DFT results

When lithium on the zinc sublattice at the S-core 30° Shockley partial dislocation in zinc monosulfide [F-43m] (Burgers vector 1/6⟨112⟩, line along ⟨110⟩, glide plane (111), core structure: glide set, unreconstructed, one defect per 15.2 Å of line) is calculated with r2SCAN (remark: not checked against measurements; includes the potential of a charged line, which depends on the cell), the transition level above the bulk valence band (+1/-1, at the core) is 1.28 eV.

When the recoil ejection of F from the surface of initially bare Mo(100), then modified (added F: 1.3 per nm²) (kick along the outward normal to the F atom, which has 2 F-Mo bonds to the surface and is outermost, 0.79 nm² cell at 0 K, one trajectory after a recoil of 5.767 eV) is calculated with r2SCAN molecular dynamics (remark: the fragment may still share charge with the slab where its flight was stopped), the magnetic moment within the F's atomic spheres (at 7.25 fs) is 0.00 μB, the magnetic moment within the F's atomic spheres (at 15.54 fs) is 0.00 μB, the magnetic moment within the F's atomic spheres (at 23.63 fs) is 0.00 μB, the magnetic moment within the F's atomic spheres (at 35.03 fs) is 0.00 μB and the magnetic moment within the F's atomic spheres (at 48.22 fs) is 0.34 μB.